Computed values

## Pt₂GeSi [P4mm]
PBEsol results
average volume per atom: 15 Å³ per atom

## WP [P-6m2], (11-20) surface, 8.0 Å film
PW91 results
mean density of states in a window of roughly ±0.2 eV centred on E_F: 0.714 states/eV per atom

## Ta₅NbN₆ [P-6], neutral nitrogen-site vacancy, calculated in a cell of 36 atoms
LAK results
mean density of states in a window of roughly ±0.4 eV centred on E_F: 0.159 states/eV per atom

## KBiS₂, (11-20) thin film, thickness of about 10 Å, with substitution of the outermost K by Na
HSE06@PBE results
theoretical energy gap: 1.7 eV

## FeB-type YNi [Pnma], (010) surface, 6.1 Å film
r²SCAN results
workfunction: 3.5 eV

## (010)-oriented Ge₃SSeTe surface [Cm], thickness t = 6.0 Å
r²SCAN results
conduction band minimum below the vacuum level: 4.4 eV

## (101)-oriented L10 NiFe surface, thickness t = 10.3 Å
PBE results
surface energy σ: 2.1 J/m2

## GeSi₅ [Imm2]
PBEsol results
average volume per atom: 20 Å³ per atom

## tetragonal WSi2 [I4/mmm], (001) surface, 3.9 Å film
rev-vdW-DF2 results
mean density of states in a window of roughly ±0.2 eV centred on E_F: 1.090 states/eV per atom

## (101)-oriented Bi₂O₂Se surface [I4/mmm], thickness t = 11.1 Å
PBEsol results
conduction band minimum below the vacuum level: 3.3 eV

## SnSi4Ge4C [Cm]
GFN1-xTB (tight binding) results
mean density of states in a window of roughly ±0.4 eV centred on E_F: 0.091 states/eV per atom
excess enthalpy over a mechanical mixture of Cm SnSi₄Ge₅ and Cm SnSi₄C₅: 56.64 meV per atom

## CuI [P3m1], ultrathin sheet, 3L
PBE+D3(BJ)+SOC results
ionization energy: 4.4 eV
expt.: CuI (F-43m): ionisation energy 6 eV (photoemission threshold)

## WMo₂Si₆ [C222], aluminum incorporated on the silicon sublattice (next to 2 Mo, 5 Si and 3 W), 4.17% Al doping
PBE results
lattice parameter a: 4.633 angstrom
lattice parameter b: 8.017 angstrom
lattice constant c: 6.603 angstrom
mean distance between the dopant and its 10 nearest neighbours: 2.648 angstrom
lattice volume change on a per-atom basis: 0.441 %

## Cs₂SnF₆ [P-3m1]
PBE+SOC results
remark: doubtful: it includes the strain energy of another functional's geometry
enthalpy of formation: -2.9 eV atom⁻¹

## InS [P6₃/mmc], ultrathin sheet, 1 layer thick
r2SCAN+D4 results
conduction band minimum below the vacuum level: 4.4 eV

## (111)-oriented K₂PdCl₆ surface [Fm-3m], thickness t = 23.0 Å
PBE results
average nearest-neighbor distance: 2.590 angstrom
height difference between the highest and lowest nuclei in the film: 20.00 angstrom
smallest interatomic separation: 2.343 angstrom

## (001)-oriented Na₄ZnCdS₄ surface [I222], thickness t = 5.4 Å
PET-MAD-S 1.6+D3(BJ) (machine-learned potential) results
surface energy σ: 0.5 J/m2

## (11-20)-oriented YLuO₃ surface [P3m1], thickness t = 3.6 Å
r²SCAN results
average nearest-neighbor distance: 2.094 angstrom
height difference between the highest and lowest nuclei in the film: 2.236 angstrom
smallest interatomic separation: 2.070 angstrom

## LiCu₃ [Pm-3m]
PBEsol results
mean density of states in a window of roughly ±0.4 eV centred on E_F: 0.286 states/eV per atom
directionally averaged bare plasma frequency: 7.670 eV
(ρλ)_avg over directions: 7.877 10⁻¹⁶ Ω m²
mixing enthalpy (reference states: Li and Cu, both in space group Fm-3m): -9.211 meV per atom

## Sn₂TiGeSe₈ [P-4], gallium incorporated on the tin sublattice, 1 of 4 replaced
LDA results
remark: doubtful: the moment doesn't fit the electron count, so bands are partly filled on this k-mesh
theoretical largest gap near E_F: 0.817 eV
theoretical E_gap (HOMO-LUMO): 0.000 eV

## SnPb3Se4 [Pm-3m]
r²SCAN results
remark: doubtful: the cell and its end members may not have kept one structure
excess enthalpy over a mechanical mixture of Fm-3m PbSe and Fm-3m SnSe: 5.737 meV per atom

## In₃AlO₆ [R3], neutral interstitial oxygen, 40-atom cell, μ_i = μ_i(pure element)
PBE results
formation enthalpy: 2.1 eV

## (11-20)-oriented RuPt surface [P-6m2], thickness t = 8.2 Å
r²SCAN results
average nearest-neighbor distance: 2.578 angstrom
height difference between the highest and lowest nuclei in the film: 6.785 angstrom
smallest interatomic separation: 2.473 angstrom

## (100)-oriented PtAl₂ surface [I4/mcm], thickness t = 15.2 Å
PBE results
workfunction: 4.1 eV

## In₅P₃As₂ [Imm2]
PBE results
lattice parameter a: 4.269 angstrom
lattice parameter b: 21.36 angstrom
lattice constant c: 6.030 angstrom
crystal density: 4.934 g/cm³
average nearest-neighbor distance: 2.593 angstrom
smallest interatomic separation: 2.576 angstrom

## InGaSe₂ [R3m], ultrathin sheet, 1 layer thick
LDA results
enthalpy of formation: -0.5 eV atom⁻¹

## NaAg₂Al₃O₆ [C2/m]
r2SCAN+D4 results
CBM effective mass: 0.37 m0

## K₆Cl₅Br [C2/m]
PBEsol results
bulk modulus B_0: 18 GPa

## La₃LuZr₄O₁₄ [R-3m]
SevenNet-l3i5 (machine-learned potential) results
average volume per atom: 14 Å³ per atom

## (010)-oriented CoNiB₂ surface [Pmc2₁], thickness t = 3.9 Å
PBE results
surface energy σ: 2.4 J/m2

## anatase-type ZrO₂ [I4₁/amd], nitrogen incorporated on the oxygen sublattice, 1 of 20 replaced
PBEsol results
net spin magnetisation per cell: 1 Bohr magnetons
maximum site-projected spin moment: 0.581 Bohr magnetons

## (100)-oriented rutile SnO₂ surface [P4₂/mnm], thickness t = 14.5 Å
rigid-ion Morse (force field) results
surface energy σ: 2.2 J/m2